DFT results

titanium monosilicide (space group Pnma), one added atom of rhenium, in a Si site, the original Si pushed off it
functional: r2SCAN
net Bader charge of rhenium: -1.19 e
Re magnetic moment: 0 μ_B
relaxation volume: 24.5 Å3
shortest rhenium-silicon distance: 2.31 Å
shortest rhenium-titanium distance: 2.48 Å

OsAl (space group Pm-3m), Re migration by the vacancy mechanism, on Al's site, paired with a vacancy of Al
functional: r2SCAN
remark: in the lowest pair an atom of Os has filled the Al vacancy and left its own site empty
Q_Bader(Re), lowest-energy state: 0.42 e
magnetic moment of Re in the lowest-energy state: 0 μ_B
relaxation volume in the lowest-energy state: 0.2 Å3
closest Re-Os contact in the lowest-energy structure: 2.52 Å
closest Re-Al contact in the lowest-energy structure: 2.90 Å

Re_i in amorphous Ru72B28, initial guess: largest voids, structure relaxed, mean across sites
functional: r2SCAN
remark: a learned potential made the glass
Bader charge of Re at its equilibrium site: 0.41 e
QTAIM atomic volume of Re at the equilibrium position: 14.0 Å3
atomic magnetic moment of Re at a local energy minimum: 0 μ_B
distance from Re to its nearest neighbor at rest: 2.21 Å

Ta4N5 (space group I4/m), Re_Ta defect
functional: r2SCAN
net Bader charge of rhenium: 1.33 e
Re magnetic moment: 0 μ_B
relaxation volume: -1.1 Å3
shortest rhenium-nitrogen distance: 2.12 Å
shortest rhenium-tantalum distance: 2.72 Å